First-principles data

compound  space group  case  method  remark  result
Cd2HfTiO6  R3  +3% uniaxial strain along [0001], other dimensions held  PET-OMat-S (machine-learned potential)  -  energy relative to the unstrained cell 6.255 meV/atom; uniaxial stress, positive in tension 5.062 GPa
AgGaP2Se6  P-31c, no. 163  under biaxial strain of -0.5% in the (0001) plane  CHGNet 0.3.0+D3(BJ) (machine-learned potential)  -  energy relative to the unstrained cell 0.112 meV/atom; mean in-plane stress, positive in tension -0.201 GPa
Cd7ZnSeTe7  R3m, no. 160  (0001) plane strained biaxially by +2%, remaining dimensions unchanged  MACE-MPA-0 (machine-learned potential)  -  energy relative to the unstrained cell 6.790 meV/atom; mean in-plane stress, positive in tension 1.489 GPa
TiCo  Pm-3m, no. 221  under biaxial strain of -1% in the (110) plane  MEAM (force field)  -  energy relative to the unstrained cell 2.990 meV/atom; mean in-plane stress, positive in tension -3.919 GPa
hexagonal cadmium(II) selenide  -  uniaxial ε_[1-100] = +2.4%, ε_⊥ = 0  Stillinger-Weber (force field)  -  energy relative to the unstrained cell 4.693 meV/atom; uniaxial stress, positive in tension 2.233 GPa
C10H14O4Pt  P-1, no. 2  (001) plane strained biaxially by -2.4%, remaining dimensions unchanged  r2SCAN+rVV10  -  energy relative to the unstrained cell 1.326 meV/atom; mean in-plane stress, positive in tension -1.107 GPa
Mn3Co2Ni7  Pmmm, no. 47  uniaxial [100] strain of -2.25%  MEAM (force field)  -  energy relative to the unstrained cell 2.418 meV/atom; uniaxial stress, positive in tension -3.000 GPa
CaIrO3-type magnesium metagermanate  -  under biaxial strain of -1% in the (001) plane  PET-OMAD-S (machine-learned potential)  -  energy relative to the unstrained cell 2.412 meV/atom; mean in-plane stress, positive in tension -4.273 GPa
Ca6SnSiO2  P4/mmm, no. 123  (110) plane strained biaxially by +2.4%, remaining dimensions unchanged  r2SCAN  -  energy relative to the unstrained cell 10.89 meV/atom; mean in-plane stress, positive in tension 3.336 GPa
Ti6Si2BC  C2/m, no. 12  under biaxial strain of -1% in the (001) plane  MACE-MPA-0 (machine-learned potential)  -  energy relative to the unstrained cell 2.314 meV/atom; mean in-plane stress, positive in tension -2.726 GPa
KRuO3  R-3, no. 148  (0001) plane strained biaxially by +4.5%, remaining dimensions unchanged  MACE-MPA-0 (machine-learned potential)  -  energy relative to the unstrained cell 47.50 meV/atom; mean in-plane stress, positive in tension 10.15 GPa
KTlAu2I4  I222  -3.6% biaxial strain in the (010) plane  PET-MAD-S 1.6 (machine-learned potential)  -  energy relative to the unstrained cell 5.497 meV/atom; mean in-plane stress, positive in tension -0.660 GPa
Ir4CoAl5  P4/mmm, no. 123  under biaxial strain of +2.4% in the (001) plane  r2SCAN  doubtful: two programs disagree under PBEsol  energy relative to the unstrained cell 19.85 meV/atom
Ga3AlPAs3  Pmm2, no. 25  uniaxial [100] strain of -3%  SCAN  -  energy relative to the unstrained cell 8.405 meV/atom; uniaxial stress, positive in tension -4.158 GPa
Co2Cu4Al  C2/m  -3% biaxial strain in the (001) plane  PBEsol  doubtful  energy relative to the unstrained cell 14.66 meV/atom
AgAuCl4  C2/m  +1.5% uniaxial strain along [001]  r2SCAN+D3(BJ)  -  energy relative to the unstrained cell 0.401 meV/atom; uniaxial stress, positive in tension 0.440 GPa
GaBN2  P-4m2  +2% uniaxial strain along [110], other dimensions held  r2SCAN  -  energy relative to the unstrained cell 4.107 meV/atom; uniaxial stress, positive in tension 8.308 GPa
Ac2O3 (actinium sesquioxide)  P-3m1, no. 164  under biaxial strain of -2% in the (0001) plane  PET-OMat-S (machine-learned potential)  -  energy relative to the unstrained cell 9.782 meV/atom; mean in-plane stress, positive in tension -4.291 GPa
Ta8NbV5  Pm, no. 6  uniaxial [100] strain of -2%  MACE-MPA-0 (machine-learned potential)  -  energy relative to the unstrained cell 2.185 meV/atom; uniaxial stress, positive in tension -2.109 GPa
ScSb3Se4Te2  -  sheet, +3% uniaxial strain in its plane, at right angles to a shortest lattice vector, other dimensions held  MACE-MPA-0+D3(BJ) (machine-learned potential)  -  energy relative to the unstrained cell 4.567 meV/atom; uniaxial stress, positive in tension 1.662 N/m
CuIr7  Fm-3m, no. 225  under biaxial strain of -3% in the (001) plane  r2SCAN  -  energy relative to the unstrained cell 42.58 meV/atom; mean in-plane stress, positive in tension -17.35 GPa
In2Al5GaTe4S4  Cm, no. 8  under biaxial strain of +1.2% in the (100) plane  rVV10  -  energy relative to the unstrained cell 1.933 meV/atom; mean in-plane stress, positive in tension 0.911 GPa
Fe2B (iron hemiboride)  I4/mcm, no. 140  under biaxial strain of -1.2% in the (001) plane  r2SCAN+rVV10  doubtful  energy relative to the unstrained cell 3.554 meV/atom; mean in-plane stress, positive in tension -5.586 GPa
Pb3STeSe  C2/m, no. 12  under biaxial strain of -1.2% in the (100) plane  PBEsol  -  energy relative to the unstrained cell 1.764 meV/atom; mean in-plane stress, positive in tension -0.818 GPa